Computed values

We ran r2SCAN+U on nickel tantalate (NiTa2O6) (#136) and found that its sizes of spin moments (with spin-orbit coupling, Ni) is 1.71 μB. We ran r2SCAN + spin-orbit coupling on CaAs (#189) (remark: The undoped crystal's own electrons and holes change the coefficient by 10 μV/K or more up to 10¹⁹ per cm³ at 300 K, up to 10²⁰ at 600 K and up to 10²⁰ at 900 K, and the second set's often at heavier doping and lower temperature too. Those values, of which some even have their sign reversed, hang on the gap, and on giving electrons and holes the same relaxation time. r2SCAN can close a real gap. HSE06 gives these bands a gap of 0.27 eV) and found that its undoped Seebeck coefficient with scattering by density of states (300 K) is -52 μV/K, its undoped Seebeck coefficient with scattering by density of states (600 K) is -55 μV/K and its undoped Seebeck coefficient with scattering by density of states (900 K) is -65 μV/K. We ran HSE06 + spin-orbit coupling on holes in Ag9GaS6 (P1) and found that its Seebeck coefficient at 900 K (doping 1e+18 per cm³) is 263 μV/K, its Seebeck coefficient at 900 K (doping 1e+19 per cm³) is 526 μV/K, its Seebeck coefficient at 900 K (doping 1e+20 per cm³) is 337 μV/K and its Seebeck coefficient at 900 K (doping 1e+21 per cm³) is 159 μV/K. When zircon-type thulium orthovanadate is calculated with DFT-r2SCAN, the rms displacement along one axis at 298 K (Tm) is 0.067 Å, the rms displacement along one axis at 298 K (V) is 0.065 Å and the rms displacement along one axis at 298 K (O) is 0.093 Å. When gadolinium digermanate (Gd2Ge2O7) (#12) is calculated with DFT-r2SCAN (remark: has imaginary modes), the most imaginary phonon frequency is -59 cm-1, the highest phonon frequency is 983 cm-1 and the highest longitudinal phonon frequency at gamma is 983 cm-1. We ran r2SCAN+rVV10 on BiCuO2 (P21/m) (at 300 K) and found that its lattice thermal conductivity within one 100 nm grain (a) is 3.5 W/(m K), its lattice thermal conductivity within one 100 nm grain (b) is 4.7 W/(m K) and its lattice thermal conductivity within one 100 nm grain (c) is 2.6 W/(m K). When Hg3Te2Br2 (#199) is calculated with r2SCAN+rVV10 and r2SCAN, the largest longitudinal e is 0.33 C/m², the size of hydrostatic d is 0.0 pC/N, the largest longitudinal g is 98.5 mV m/N, the largest clamped film e31f is 0.32 C/m² and the largest harvesting figure is 0.6 GPa. We ran DFT-r2SCAN on TiRb2Si6O15 (#9) (remark: signs depend on the cell's orientation) and found that its ions' part of the Pockels coefficient (r11) is -0.54 pm/V, its ions' part of the Pockels coefficient (r21) is -0.51 pm/V, its ions' part of the Pockels coefficient (r51) is 0.34 pm/V, its ions' part of the Pockels coefficient (r31) is -0.26 pm/V, its ions' part of the Pockels coefficient (r23) is 0.23 pm/V and its ions' part of the Pockels coefficient (r62) is 0.21 pm/V. We ran DFT-r2SCAN on SrPt2 (Fd-3m) and found that its superconducting gap is 0.18 meV, its gap spread is 68 %, its London penetration depth is 54 nm, its coherence length is 350 nm, its Sommerfeld coefficient with phonon enhancement is 7.8 mJ/(K² mol of formula units) and its states of both spins at Fermi level is 0.72 per eV per atom. When positive charge carriers (holes) in AuNa2As (#63) is calculated with HSE06 + spin-orbit coupling, the Seebeck coefficient at 300 K (doping 1e+18 per cm³) is 554 μV/K, the Seebeck coefficient at 300 K (doping 1e+19 per cm³) is 357 μV/K, the Seebeck coefficient at 300 K (doping 1e+20 per cm³) is 171 μV/K and the Seebeck coefficient at 300 K (doping 1e+21 per cm³) is 35 μV/K. When Ni4CaO8 (#166) is calculated with r2SCAN+U, the compliances at 0 K (S11 + S12) is 3.07 1/TPa, the compliances at 0 K (S13) is -0.99 1/TPa and the compliances at 0 K (S33) is 8.22 1/TPa. When WTaCa2O6 (#14) (temperature: 300 K) is calculated with r2SCAN+U, the lattice thermal conductivity is 6.1 W/(m K), the isotopically pure lattice thermal conductivity is 6.1 W/(m K), the lattice thermal conductivity in 100 nm grains is 4.3 W/(m K), the lattice thermal diffusivity is 2.3 mm²/s, the isochoric heat capacity is 2.68 MJ/(m³ K) and the heat capacity weighted anharmonic linewidth percent of frequency is 2.0.